| Formula | Symmetry | Case | Functional | Remark | Result |
|---|---|---|---|---|---|
| a-In-Zn-O (cation ratio In:Zn = 2:1) | - | O atom (bonded to 3 In and 1 Zn; 3.15 Å from the defect) at an O vacancy (charge 0; the missing O was bonded to 3 In and 1 Zn; nearest metals In at 1.6 Å, In at 2.1 Å, In at 2.4 Å, Zn at 2.7 Å and In at 3.7 Å) | r²SCAN | not checked against measurements; a learned potential made the glass; it may ionize in a larger cell; with the core hole its sign may differ | initial-state oxygen 1s core-electron binding energy minus its mean value in the film without defects -0.05 eV; initial-state ΔBE(O 1s) vs. the same atom without the defect 0.14 eV |
| low-cristobalite SiO2(101) carrying 4.9 single (Q³) SiOH groups per 100 Å² | - | reaction O-SiH(NMe2)2* + tBuOH → O-SiH(NMe2)(OtBu)* + HNMe2 (co-reactant's ligand exchange; following O-H* + SiH(NMe2)3 → O-SiH(NMe2)2* + HNMe2; the grafted Si is bonded to one O of the surface), slab area 1.63 nm² per cell | r2SCAN+rVV10 | - | length of the new silicon–oxygen bond in the reaction product 1.65 angstrom; length of the new hydrogen–oxygen bond in the reaction product 0.97 angstrom |
| HfF4(100) | - | ligand transfer F* + HCOOH → HCOO* + HF, which hands HCOO to a top Hf atom (originally bonded to 6 F), 1.52 nm^2 surface supercell | r2SCAN+rVV10 | - | zero-point correction to the activation barrier from the adsorbed state -0.09 eV; zero-point vibrational energy correction to the TS energy, with separated reactants as the zero of energy -0.01 eV; change in zero-point energy on adsorption, before reaction 0.08 eV |
| alpha-quartz germanium dioxide | - | interstitial molybdenum (Mo_i) diffusion, path: the lowest for long-range travel along one line, charge +2 | GGA-PBEsol | a rival form or path lies close; the supercell may bias an open shell's anisotropy; not checked against measurements | lowest eigenvalue of the saddle-point elastic dipole tensor relative to the orientation-averaged ground state (positive for lattice expansion) -6.8 eV; middle eigenvalue of ΔP = P_saddle − ⟨P_ground state⟩, with ⟨ ⟩ the average over orientations (positive for lattice expansion) -0.7 eV; largest principal value of the saddle-point elastic dipole tensor relative to the orientationally averaged ground-state dipole tensor (positive for lattice expansion) 4.1 eV |
| transition state in the aqueous oxidation of the Si-H bond of Si(GeH3)3-H (a cluster model of SiGe) by H2O2 with HCl | - | 3 further explicit waters, etchant at 1 mol/L, its parts already together, one-step oxidation; at this point: Si-O forms, H-O forms, Si-H breaks, O-O breaks and H transfer | B3LYP-D4/C-PCM | - | Si–H_LG distance (LG: leaving group) 1.568 angstrom; abs(ν_imag) 776 cm^-1; d(Si–O) of the forming bond 2.975 angstrom; forming bond–leaving group bond angle 8 deg |
| sinoite (disilicon dinitride oxide) | - | silicon-site cobalt, charge 0, spin 5/2, about C1 symmetry, nucleus: Si with 1 O at 1.62 Å and 3 N at 1.71 to 1.73 Å, 2.98 Å from the atom with the most spin | HSE | - | Voronoi spin population of the atom 0.017 electrons; local s-channel spin population (PAW-sphere projection) 0.001 electrons; spin-up minus spin-down p occupation in the atom's PAW sphere 0.004 electrons; d-orbital spin population in the atom's PAW sphere 0.007 electrons |
| interstitial Cl in amorphous In-Ga-O with an In/Ga atomic ratio of 1/5 | - | at a site where it is a chloride anion at net charge -1, Cl bound to In neighbors at 2.57 and 2.94 Å, electron chemical potential at the CBM, μ_Cl = ½μ(Cl2) | DD-PBE0 | a learned potential made the glass; not checked against measurements; one site in one model; includes a lasting rearrangement of the glass | formation energy of the defect in the -1 charge state -1.71 eV |
| Al3Ir | P63/mmc, No. 194 | free-standing 0.83 nm thick (10-10) film, atomic layers: 7, termination: Al on both faces | PBEsol on rescaled r2SCAN geometries | not checked against measurements | formation energy per atom relative to the bulk compound at 0 K (chemical potential of excess atoms taken from aluminum metal) 0.357 eV/atom; surface energy per nominal area at 0 K (excess atoms referenced to Al metal) 1.56 J/m^2 |
| amorphous In-Ga-Zn oxide (In:Ga:Zn = 10:1:1) | - | O atom (of a hydroxyl; neighbours In at 2.15 Å (which has 5 O), In at 2.16 Å (5 O), In at 2.33 Å (6 O); H at 0.968 Å; 0.97 Å from the defect) at interstitial H (charge +1; as a hydroxyl; nearest metals In at 2.7 Å, In at 2.7 Å, In at 2.9 Å, Zn at 3.1 Å and In at 3.1 Å) | LAK ΔSCF on r2SCAN geometries | a learned potential made the glass; without the cell's charged background, about 0.2 eV higher per unit of positive charge | O 1s binding energy relative to the average for oxygen in the defect-free film 2.12 eV |
| osmium | P63/mmc, No. 194 | cleavage on the (0001) plane | r²SCAN | this method missed its lab check; leaves out plastic flow and lattice trapping | Griffith critical stress intensity factor K_Ic 2.23 MPa m^0.5 |
| a-Ga-Zn-O (cation ratio Ga:Zn = 1:5) | - | O atom (bonded to 4 Zn; 2.88 Å from the defect) at an O vacancy (charge +2; the missing O was bonded to 1 Ga and 3 Zn; nearest metals Zn at 2.3 Å, Zn at 2.4 Å, Zn at 2.5 Å, Ga at 3.1 Å and Zn at 3.4 Å) | r²SCAN | such values missed their lab check; a learned potential made the glass; includes a lasting rearrangement of the glass | ¹⁷O QCC (C_Q) -0.84 MHz; η (EFG) 0.30 |
| amorphous porous organosilicate (SiCOH) with a 2:3 molar ratio of methyl groups to silicon (Si27C18O45H54 structural model) | - | reaction Si-CH3 + HBr → Si-Br + CH4 of one molecule with one Si-CH3 bond, for the bond with the lowest-lying transition state identified | r2SCAN+rVV10 | barely checked against measurements; the glass is a bond-switching model; probably about 0.2 eV too low, to judge by coupled cluster on molecules | ETS − E(lowest state of the molecule beside the bond) 1.66 eV |
| m-hafnium oxide | - | complex of hafnium-site lanthanum and oxygen-site sulfur, charge -1, on the O site with 3 Hf at 2.04 to 2.14 Å, atom: O with 2 Hf at 1.97 to 2.09 Å and 1 La at 2.25 Å, 2.2 Å from the defect | r2SCAN ΔSCF | such values missed their lab check | ΔEB(O 1s) relative to the same site in the perfect lattice -0.54 eV; O 1s BE shift referenced to the mean over O sites in the pristine host -0.79 eV; initial-state O 1s binding-energy shift with respect to the corresponding site in the pristine crystal -0.51 eV; final-state contribution to the O 1s core-level shift relative to the same site in the perfect crystal -0.03 eV |
| the reaction CH3* → CH2* + H* on Si-terminated TaSi2(10-12) precovered with 7.9 CH3 per nm² | - | 1.53 nm² cell | RPBE//rev-vdW-DF2 | the layer has a lower arrangement that the search missed; the surface itself rearranges; the layer rearranges into a higher form than its reference, and a lower one may exist | TS energy shift, covered minus clean surface, gas-referenced 0.92 eV |
| wurtzite GaN | P63mc | Be on Ga's site next to P on N's site, charge 0, spin 1/2, about Cs symmetry, nucleus: Ga with 4 N at 1.94 to 1.95 Å, 4.77 Å from the atom with the most spin, mean of 2 alike | HSE | - | ⁶⁹Ga nuclear quadrupole coupling eQV_zz/h 3.22 MHz; quadrupole asymmetry parameter 0.69; Voronoi spin population of the atom 0.007 electrons; local s-channel spin population (PAW-sphere projection) 0.001 electrons; spin-up minus spin-down p occupation in the atom's PAW sphere 0.006 electrons; d-orbital spin population in the atom's PAW sphere 0.003 electrons |
| molybdenum phosphide | P-6m2, No. 187 | vacancy-assisted niobium migration, substituting for Mo, as a complex with a vacant Mo site | r²SCAN | this method missed its lab check; a structure wasn't relaxed in its final electronic state | activation energy of diffusion at a fixed vacancy concentration 4.04 eV |
| H-terminated 4H-SiC(0001) (one H per top Si) with 6.1 H per nm² replaced by I | - | 0.98 nm^2 surface supercell | HSE06//r2SCAN+rVV10 | on the hexagonally stacked one of this polytype's two terraces; r2SCAN+rVV10 missed its lab check on level shifts | E_vac(modified) − E_vac(unmodified), each relative to the potential deep in the slab 0.32 eV |
| step Ir(acac)3* → Ir(acac)2* + acac* on the (111) face of iridium precovered by 3.7 CO adsorbates per nm² | - | 1.61 nm² cell, acac: acetylacetonate | harmonic transition-state theory on r2SCAN+rVV10//rev-vdW-DF2 | the same calculation in rev-vdW-DF2 missed its lab check on clean surfaces' barriers; any barrier to entering the layer is left out; DFT didn't follow the whole path; may be too fast, as any rise to the separated fragments isn't counted | log10 of the reactive sticking coefficient at 300 °C, neglecting site blocking by the layer -0.6 |
| W in place of Ti at the head-to-tail 90° domain wall on (101) in tetragonal PbTiO3 | - | charge +2, defect at (0.5, 0.5, 0.5) of the non-polar parent's cell, one defect per 89 Å² of wall | r2SCAN+rVV10 | - | smallest W bond length, most stable domain-wall configuration 1.78 angstrom; Bader charge on W at the lowest-energy domain-wall site 3.10 e; shortest bond length of W in the energetically favored domain 1.78 angstrom; Bader atomic charge of W in the domain where it is most stable 3.10 e |
| AlAs (F-43m) at a substitutional O doping level of 6.8×10²⁰ cm⁻³ (As-site dopant fraction x = 3.12%) | - | ordered neutral dopants, r2SCAN lattice parameters of the pristine host, site symmetry 3m, spin-orbit coupling neglected | HSE06 on r2SCAN geometries | not checked against measurements; one dopant per cell can't show mixed charge states | no. of free carriers per dopant (host conduction or valence band) 0.00 |
| TS2 (Ga(OH)2(H2O)-PH2 + H3PO4, Ga–P cleavage, GaP cluster model, aq.) | - | 2 further explicit waters, etchant at 1 mol/L, a path on which the metal first binds the new group; at this point: 2 H transfers | B3LYP-D4/C-PCM | - | Ga–P_LG distance (LG: leaving group) 2.365 angstrom; abs(ν_imag) 1142 cm^-1 |
| Al(dmap)(CH3) adsorbed on Al-terminated NiAl(100) | - | dmap: 1-dimethylamino-2-propoxide | rev-vdW-DF2 | this method missed its lab check; some starts fell apart, so it may be short-lived | E_form (ref. Al(s), CH4(g), H2O(g), NH3(g), H2(g)) 1.80 eV |
| gas-phase reaction Hf(OH)I3 + H2O → Hf(OH)2I2 + HI | - | - | ωB97X-D3(BJ) | - | Hf–I bond distance (reacting bond, first reactant) 2.66 angstrom; MBO of the reacting Hf–I bond in reactant 1 1.17; q_Hirshfeld(Hf) in the first reactant 0.53 e; reacting H-O bond distance in reactant 2 0.96 angstrom; second-reactant Mayer bond order for the H–O bond that undergoes reaction 1.00 |
| second transition state in the aqueous cleavage of the Si-H bond of Si(OH)3-H by NH2O⁻ | - | 3 further explicit waters, etchant at 1 mol/L, associative path; at this point: Si-H breaks | ωB97M-V/SMD//B3LYP-D4 | - | WBI of the Si–H bond to the leaving group 0.22; charge of the central Si in Knizia's intrinsic atomic orbital scheme 1.82 e; IAO atomic charge on the departing H atom -0.47 e |